Within r2SCAN, KNa<sub>2</sub>PO<sub>3</sub>S [No. 8] is found to have a formation energy of -2.07 eV per atom. Ca2B8O15 [P-1] was studied in r2SCAN, where its volume equals 10.6 Å³ per atom. Within r2SCAN+U, VOF<sub>2</sub> [No. 1] is found to have a Curie temperature of 31 K, a mean field temperature of 299 K, a Curie Weiss temperature of 258 K and a magnon bandwidth of 242 meV. Ca<sub>2</sub>SnSe<sub>4</sub> [No. 65] was studied in r2SCAN+rVV10, where its electron effective mass equals 0.30 electron masses. Within r2SCAN, Sc3Hf4TiN8 [R-3m] is found to have a formation energy of -2.05 eV per atom. BaPtCuAl<sub>5</sub> [No. 44] was studied in r2SCAN, where its states at the Fermi level per eV per atom of its element (Ba 5d) equals 0.31, its states at the Fermi level per eV per atom of its element (Pt 5d) equals 0.17, its states at the Fermi level per eV per atom of its element (Cu 3d) equals 0.068 and its states at the Fermi level per eV per atom of its element (Al 3p) equals 0.25. CaPtIn<sub>6</sub> [No. 123] was studied in r2SCAN, where its calculated band gap with spin-orbit coupling equals 0.00 eV. Within r2SCAN, Rh<sub>5</sub>In<sub>4</sub>Ga [No. 123] is found to have a formation energy of -0.55 eV per atom.